Computed values

BaSeS (Cc); DFT-LDA; energy of mixing from BaS2 and BaSe2 in the C2/c structure: 18.72 meV/atom